DFT results

## the gas-phase reaction SeHPh → SeH + Ph
PBE0-D3(BJ) results
Se-C bond length to the leaving ligand in the reactant: 1.904 Å
total Wiberg-Mayer bond order to the leaving ligand: 1.04
k_rel (relaxed force constant) of the bond undergoing dissociation: 291 N/m
Σq_Bader over the atoms of the leaving ligand, reactant state: -0.15 e
ΔE_elec for dissociation into unrelaxed fragments: 338 kJ/mol

## the gas-phase reaction Se(tBu)2 → Se(tBu) + tBu
PBE0-D3(BJ) results
Se-C bond length to the leaving ligand in the reactant: 1.990 Å
total Wiberg-Mayer bond order to the leaving ligand: 0.92
k_rel (relaxed force constant) of the bond undergoing dissociation: 206 N/m
Σq_Bader over the atoms of the leaving ligand, reactant state: -0.03 e
ΔE_elec for dissociation into unrelaxed fragments: 279 kJ/mol

## the gas-phase reaction SeMe(nPr) → SeMe + nPr
PBE0-D3(BJ) results
Se-C bond length to the leaving ligand in the reactant: 1.953 Å
total Wiberg-Mayer bond order to the leaving ligand: 0.99
k_rel (relaxed force constant) of the bond undergoing dissociation: 246 N/m
Σq_Bader over the atoms of the leaving ligand, reactant state: -0.06 e
ΔE_elec for dissociation into unrelaxed fragments: 309 kJ/mol

## the gas-phase reaction SePhCl → SeCl + Ph
PBE0-D3(BJ) results
Se-C bond length to the leaving ligand in the reactant: 1.902 Å
total Wiberg-Mayer bond order to the leaving ligand: 1.01
k_rel (relaxed force constant) of the bond undergoing dissociation: 292 N/m
Σq_Bader over the atoms of the leaving ligand, reactant state: -0.06 e
ΔE_elec for dissociation into unrelaxed fragments: 329 kJ/mol

## the gas-phase reaction SeHMe → SeH + Me
PBE0-D3(BJ) results
Se-C bond length to the leaving ligand in the reactant: 1.948 Å
total Wiberg-Mayer bond order to the leaving ligand: 1.02
k_rel (relaxed force constant) of the bond undergoing dissociation: 259 N/m
Σq_Bader over the atoms of the leaving ligand, reactant state: -0.06 e
ΔE_elec for dissociation into unrelaxed fragments: 319 kJ/mol